Computed values

With r2SCAN meta-GGA, we obtain for chalcopyrite GeP₂Zn [I-42d] (at T = 600 K) a lattice thermal conductivity along the a axis of 18 W/m·K, a κph ∥ b of 18 W/m·K and a lattice thermal conductivity along [001] of 18 W/m·K.

With r2SCAN meta-GGA, we obtain for Ga₂GeMgO₆ [C2/c] (at T = 300 K) a lattice thermal conductivity along the a axis of 3.7 W/m·K, a κph ∥ b of 2.9 W/m·K and a lattice thermal conductivity along [001] of 3.4 W/m·K.

With r²SCAN+rVV10, we obtain for Sc₂Te₃ [C2/m] (at T = 300 K) a lattice thermal conductivity along the a axis of 4.3 W/m·K, a κph ∥ b of 3.7 W/m·K and a lattice thermal conductivity along [001] of 3.4 W/m·K.

With r²SCAN+rVV10, we obtain for Cs3Sc2Cl9 [R-3c] (at 300 K) a lattice thermal conductivity along the a axis of 0.60 W/m·K, a κph ∥ b of 0.60 W/m·K and a lattice thermal conductivity along [001] of 0.65 W/m·K.

Calculations on monoclinic Cl₃Cr (at T = 300 K) with r²SCAN+U+rVV10 yield a κL of 7.9 W/m·K, an isotopically pure κph of 8.1 W/m·K, a phonon thermal conductivity for a grain size of 100 nm of 5.4 W/m·K, a lattice thermal diffusivity of 4.7 mm²/s, an isochoric heat capacity Cv of 1.67 MJ/(m³ K) and a heat-capacity-weighted anharmonic linewidth-to-frequency ratio in percent of 0.81.

With r2SCAN meta-GGA, we obtain for CuF₄Zn [C2/c] (at T = 300 K) a κL of 2.7 W/m·K, an isotopically pure κph of 2.7 W/m·K, a phonon thermal conductivity for a grain size of 100 nm of 2.3 W/m·K, a lattice thermal diffusivity of 0.88 mm²/s, an isochoric heat capacity Cv of 3.11 MJ/(m³ K) and a heat-capacity-weighted anharmonic linewidth-to-frequency ratio in percent of 4.3.

Calculations on monazite-type CaO₄Se (at T = 300 K) with r2SCAN meta-GGA yield a lattice thermal conductivity along the a axis of 1.7 W/m·K, a κph ∥ b of 1.6 W/m·K and a lattice thermal conductivity along [001] of 1.7 W/m·K.

With r²SCAN+rVV10, we obtain for AlS₃Te [P2₁/c] (at T = 300 K) a lattice thermal conductivity along the a axis of 0.77 W/m·K, a κph ∥ b of 0.96 W/m·K and a lattice thermal conductivity along [001] of 1.6 W/m·K.

Calculations on Ba₂CeO₆Sb [C2/m] (at T = 300 K) with r²SCAN+U yield a lattice thermal conductivity along the a axis of 1.7 W/m·K, a κph ∥ b of 1.7 W/m·K and a lattice thermal conductivity along [001] of 1.8 W/m·K.

With r2SCAN meta-GGA, we obtain for scheelite-type O₄SiZr (at T = 300 K) a lattice thermal conductivity along the a axis of 18 W/m·K, a κph ∥ b of 18 W/m·K and a lattice thermal conductivity along [001] of 12 W/m·K. In the lab, O4SiZr (zircon, I41/amd) shows a thermal conductivity of 0.0401 W/(cm K), or 4.01 W/(m K) (single crystal, in the basal plane, 318.7 K, natural crystal with some impurity) and a thermal conductivity of 4.8 W/(m K) (along c, 298 K).

With r²SCAN+U, we obtain for BaMoO₆Sb [P312] (at T = 600 K) a κL of 1.9 W/m·K, an isotopically pure κph of 1.9 W/m·K, a phonon thermal conductivity for a grain size of 100 nm of 1.7 W/m·K, a lattice thermal diffusivity of 0.76 mm²/s, an isochoric heat capacity Cv of 2.45 MJ/(m³ K) and a heat-capacity-weighted anharmonic linewidth-to-frequency ratio in percent of 5.6.

With r²SCAN+rVV10, we obtain for Al₂Se₃TeZn [P1] (at T = 600 K) a lattice thermal conductivity along the a axis of 3.7 W/m·K, a κph ∥ b of 3.7 W/m·K and a lattice thermal conductivity along [001] of 4.4 W/m·K.